{"formula": "Na3NbSe2Te2", "sg": "Fmm2, no. 42", "xc": "optB88-vdW", "hole eff. mass (directional harmonic avg.) [m₀]": 0.442}
{"formula": "MgAlInHfO6", "sg": "R3", "xc": "hybrid DFT (HSE06)", "remark": "doubtful", "hole eff. mass (directional harmonic avg.) [m₀]": 3.425}
{"formula": "demicheleite-(Br) (BiSBr)", "sg": "Pnma, no. 62", "xc": "DFT (LDA)", "remark": "doubtful", "hole eff. mass (directional harmonic avg.) [m₀]": 0.875}
{"formula": "Sr2CdO3", "sg": "I4/mmm, no. 139", "xc": "hybrid DFT (HSE06)", "remark": "doubtful", "hole eff. mass (directional harmonic avg.) [m₀]": 1.331}
{"formula": "ordered Ba0.5Sr0.5Se0.75Te0.25", "sg": "Pmmm, no. 47", "case": "(001) in-plane biaxial strain of +2%, no out-of-plane cell relaxation", "xc": "DFT (r2SCAN)", "hole eff. mass (directional harmonic avg.) [m₀]": 0.481, "E(ε) − E(0) [meV atom⁻¹]": 7.592, "mean biaxial stress (tension positive) [GPa]": 1.686}
{"formula": "Cd4SSe2Te", "sg": "P-4m2", "case": "-0.5% uniaxial strain along [001]", "xc": "DFT (r2SCAN)", "hole eff. mass (directional harmonic avg.) [m₀]": 0.256, "E(ε) − E(0) [meV atom⁻¹]": 0.058, "uniaxial stress (tension positive) [GPa]": -0.111}
{"formula": "half-Heusler TiPtGe", "sg": "F-43m", "case": "+1.2% biaxial strain in the (110) plane", "xc": "TASK", "hole eff. mass (directional harmonic avg.) [m₀]": 0.565}
{"formula": "Si3C4", "sg": "C2/m, no. 12", "case": "applied [100]–[010] shear of +4.5%", "xc": "DFT (r2SCAN)", "hole eff. mass (directional harmonic avg.) [m₀]": 0.421, "E(ε) − E(0) [meV atom⁻¹]": 12.90, "shear stress τ [GPa]": 9.180}
{"formula": "NaCd2InS4", "sg": "Cm, no. 8", "xc": "DFT (r2SCAN)", "remark": "doubtful", "hole eff. mass (directional harmonic avg.) [m₀]": 0.769}
{"formula": "POF", "sg": "P21", "case": "+2.4% uniaxial strain along [001]", "xc": "rVV10", "remark": "doubtful", "hole eff. mass (directional harmonic avg.) [m₀]": 1.212}
{"formula": "La2Hf2O5Se2", "sg": "I4/mmm", "case": "-1.5% biaxial strain in the (001) plane", "xc": "DFT-PBEsol", "hole eff. mass (directional harmonic avg.) [m₀]": 0.518, "E(ε) − E(0) [meV atom⁻¹]": 5.710, "mean biaxial stress (tension positive) [GPa]": -3.282}
{"formula": "SrSn3Ti4O12", "sg": "Amm2, no. 38", "case": "P = 4 GPa", "xc": "DFT-PBEsol", "hole eff. mass (directional harmonic avg.) [m₀]": 0.574}
{"formula": "InGaAl4Se6", "sg": "Cm", "case": "+3.38% shear strain between [010] and [001]", "xc": "BLYP+D3", "hole eff. mass (directional harmonic avg.) [m₀]": 1.277}
{"formula": "Sn3AsO4F3", "sg": "R3, no. 146", "xc": "DFT-PBEsol", "hole eff. mass (directional harmonic avg.) [m₀]": 2.250}
{"formula": "ordered Cs0.4Na0.2Li0.4Br", "sg": "P1, no. 1", "case": "uniaxial [100] strain of -1.5%", "xc": "DFT-PBEsol", "hole eff. mass (directional harmonic avg.) [m₀]": 1.782, "E(ε) − E(0) [meV atom⁻¹]": 0.356, "uniaxial stress (tension positive) [GPa]": -0.226}
{"formula": "MoO3-II", "xc": "vdW-DF-C09", "remark": "doubtful", "hole eff. mass (directional harmonic avg.) [m₀]": 1.622}